{"formula": "TiTaB3", "sg": "Cmcm", "xc": "r²SCAN", "lightness (L*)": 77, "a*": 1, "b* (CIELAB color)": 2, "colour coordinate C* (CIELAB)": 2}
{"formula": "SrPdPtSi2 (strontium palladium platinum silicide)", "sg": "#119", "xc": "r²SCAN", "lightness (L*)": 79, "a*": 0.00, "b* (CIELAB color)": 26, "colour coordinate C* (CIELAB)": 26}
{"formula": "CaY2HfN4 (calcium yttrium hafnium nitride)", "sg": "#10", "xc": "r²SCAN", "lightness (L*)": 59, "a*": 1, "b* (CIELAB color)": 3, "colour coordinate C* (CIELAB)": 3}
{"formula": "Ba2MgGa3Sn4", "sg": "P-4m2", "xc": "r²SCAN", "lightness (L*)": 81, "a*": -1, "b* (CIELAB color)": -1, "colour coordinate C* (CIELAB)": 2}
{"formula": "Sr2ScZn3Sn4 intermetallic", "sg": "#115", "xc": "r²SCAN", "lightness (L*)": 76, "a*": 0.00, "b* (CIELAB color)": 2, "colour coordinate C* (CIELAB)": 2}
{"formula": "Nb7Ru", "sg": "I4/mmm", "xc": "r²SCAN", "lightness (L*)": 84, "a*": -1, "b* (CIELAB color)": 3, "colour coordinate C* (CIELAB)": 3}
{"formula": "Zr2Be2Tl intermetallic", "sg": "#65", "xc": "r²SCAN", "lightness (L*)": 76, "a*": -1, "b* (CIELAB color)": 0.00, "colour coordinate C* (CIELAB)": 1}
{"formula": "CaMg2Au4", "sg": "Immm", "xc": "r²SCAN", "lightness (L*)": 87, "a*": -1, "b* (CIELAB color)": 3, "colour coordinate C* (CIELAB)": 3}
{"formula": "YbPtSi (ytterbium platinum silicide)", "sg": "#62", "xc": "r²SCAN", "lightness (L*)": 74, "a*": -2, "b* (CIELAB color)": 5, "colour coordinate C* (CIELAB)": 5}
{"formula": "SrPb3 intermetallic", "sg": "#221", "xc": "r²SCAN", "lightness (L*)": 92, "a*": 1, "b* (CIELAB color)": 1, "colour coordinate C* (CIELAB)": 1}
{"formula": "YScCSe", "sg": "#187", "xc": "r²SCAN", "lightness (L*)": 69, "a*": -6, "b* (CIELAB color)": 7, "colour coordinate C* (CIELAB)": 9}
{"formula": "LaNb2Ga4 intermetallic", "sg": "#139", "xc": "r²SCAN", "lightness (L*)": 76, "a*": 2, "b* (CIELAB color)": -3, "colour coordinate C* (CIELAB)": 4}